ordered Hf0.5Zr0.5O2 (Cmmm) | MACE-MPA-0 (machine-learned potential) | relative energy E_rel (reference: R-3m structure) -38.92 meV/atom
magnesium oxide | MACE-MPA-0 (machine-learned potential) | relative energy E_rel (reference: R-3m structure) -58.83 meV/atom